Compound, Space group, Case, Method, Remark, Result
TiSe2, P42/mnm, -, r2SCAN meta-GGA, doubtful, lowest optical phonon at the zone centre (negative if imaginary) 27.06 cm⁻¹
Zr4BN3, Pm-3m, -, DFT-LDA, -, lowest optical phonon at the zone centre (negative if imaginary) 210.2 cm⁻¹
TaAg2Cu3, P4mm, under 8 GPa, DFT-LDA, -, volume 13.2 Å³ per atom
TiHfZr2, P4/mmm, -, HISS+SOC, -, calculated band gap 0.00 eV
Pb2TiNbO6, P4/mmm, -, LDA (VWN), -, density of states within about 0.2 eV of the Fermi level 0.246 states/eV per atom
Be3Zn2Te5, R3m, -, r2SCAN+rVV10, -, energy of formation -0.46 eV per atom
CaZrPt2Al, I-4m2, -, PET-OMAD-S (machine-learned potential), -, volume 20.5 Å³ per atom
Ti2CoGe, F-43m, -, DFT (PBEsol), -, elastic Debye temperature 390.5 K
RePt5, Cmmm, -, HSE06 hybrid DFT, without LO-TO splitting, top optical phonon 195 cm⁻¹
Ba2Mg, I4/mmm, -, PBEsol+D3+SOC, -, density of states within about 0.2 eV of the Fermi level 1.253 states/eV per atom; mean Fermi velocity 3.265 10⁵ m/s
CoMn, R-3m, -, r2SCAN meta-GGA, -, density of states within about 0.2 eV of the Fermi level 1.548 states/eV per atom; mean Fermi velocity 2.656 10⁵ m/s
Ga3AlAsSb3, Pmm2, "biaxial ε∥ = +2.4%, (100) plane", r2SCAN meta-GGA, without LO-TO splitting, top optical phonon 322 cm⁻¹
Mg2ZrN2, P-3m1, -1% uniaxial strain along [0001], HSE06 hybrid DFT, -, volume 13.5 Å³ per atom
K4Pd2S3O3, Cm, -, DFT (PBEsol), -, volume 19.1 Å³ per atom
BiP3, R3, -, DFT (PBEsol), without LO-TO splitting, top optical phonon 394 cm⁻¹
SrSn2As2, R-3m, -, DFT (PBEsol), -, bulk modulus 48 GPa
VFeSb, P63/mmc, "ε = +3% along [1-100], all other strain components zero", r2SCAN meta-GGA, "doubtful: the cells may be in different spin or electronic states, so their differences needn't come from the stated change", net moment 1.20 μB per atom
VCrB, Ima2, -, rMS-RPBEl, -, density of states within about 0.4 eV of the Fermi level 0.632 states/eV per atom
Ir6Zn3ZrAl2, Immm, -, HSE06 hybrid DFT, -, calculated band gap 0.00 eV
CaGa2S2Se2, Cccm, -, HSE12, -, calculated band gap 3.55 eV
KAuSe2, P4/mbm, "-3% biaxial strain parallel to (100), zero out-of-plane strain", PET-MAD-S 1.6 (machine-learned potential), -, "energy relative to the unstrained cell 12.21 meV/atom; mean in-plane stress, positive in tension -2.461 GPa"
TiAl2, Cmcm, -, DFT (PBEsol), -, energy of formation -0.35 eV per atom
Ca2MgO3, Immm, under 3 GPa, HSE06+BSE, -, refractive index at 589 nm with excitons 1.963
MoFe4, Fmmm, -, r2SCAN meta-GGA, doubtful, volume 12.4 Å³ per atom